First-principles data

trigonal PbMgAs2 (P3m1, No. 156) was studied in SCAN, where its density of states within about 0.2 eV of the Fermi level equals 0.092 states/eV per atom.